Calculated properties

α-cristobalite SiO2(101) with 4.9 single silanols per nm², N atom (in C16H41N4Nb; bonded to H, 2 C and Nb; donating an H bond to O; N-C 1.48 to 1.50 Å, N-Nb 2.29 Å) of reacted Nb(NtBu)(NEt2)3 (turned into C16H41N4Nb (with H2 from the slab, on O)), coverage 0.61 per nm² / HSE06 ΔSCF on r2SCAN+rVV10 geometries (remark: not checked against measurements; other products may be lower) / core-level N 1s binding-energy shift (relative to N bonded to 2 C and Nb in gaseous Nb(NtBu)(NEt2)3, a mean over 3 such atoms): 2.17 eV